Compound & Case & Method & Remark & Equilibrium charge state with E$_{F}$ = E$_{VBM}$ of GaN [e] & Stable defect charge state at E$_{F}$ = E$_{C}$ of GaN [e] \\
\hline
N-vacancy–2H complex near the interface of a Si$_{3}$N$_{4}$ overlayer on the polar GaN faces & 6.0 Å into the GaN from interface 2, the N face, (000-1), of GaN against Si3N4 & TASK & one site in one model; shallow levels aren't counted; its depth differs with its charge & 3 & -1 \\
N vacancy close to the GaN(0001)/HfO$_{2}$ interface & 3.5 Å into the GaN from interface 2, the N face, (000-1), of GaN against HfO2, at a site bonded to 4 Ga & TASK & one site in one model; shallow levels aren't counted & 3 & -1 \\
Ga dangling bond with three N back-bonds and added SH near the SiO$_{2}$ interface on the polar faces of GaN & 0.7 Å into the GaN from interface 1, the Ga face, (0001), of GaN against SiO2 & DFT-HSE06 & one site in one model; shallow levels aren't counted; a lower structure may be missing; the passivant also bonds to other atoms; a nearby site is lower; a lower state of another sort isn't counted; its depth differs with its charge & 2 & 0.00 \\
a Ga vacancy near the interface of pseudomorphic Al0.5Ga0.5N on GaN(0001) & 3.6 Å into the GaN from interface 1, the Ga face, (0001), of GaN against Al0.5Ga0.5N, at a site bonded to 4 N & DFT-r2SCAN & one site in one model; shallow levels aren't counted; the defect moves or rebonds away from this site & 3 & -3 \\
a Ga vacancy with added 3 H near the interface of Al2O3 on GaN(0001) & 3.4 Å into the GaN from interface 1, the Ga face, (0001), of GaN against Al2O3 & HISS & one site in one model; shallow levels aren't counted; includes a wider rearrangement of the stack & 2 & 0.00 \\
H interstitial near the Al$_{2}$SiO$_{5}$/GaN(0001) interface & 1.8 Å into the GaN from interface 1, the Ga face, (0001), of GaN against Al2SiO5, bonded to 1 N at charge +1, bonded to 1 Ga at charge -1 & DFT-HSE06 & one site in one model; shallow levels aren't counted; its depth differs with its charge & 1 & -1 \\
N vacancy with added 2 H near the interface of pseudomorphic Al0.25Ga0.75N on GaN(0001) & 1.6 Å into the GaN from interface 1, the Ga face, (0001), of GaN against Al0.25Ga0.75N & DFT-r2SCAN & one site in one model; shallow levels aren't counted; the passivant doesn't stay bonded at the defect; its depth differs with its charge & 3 & 1 \\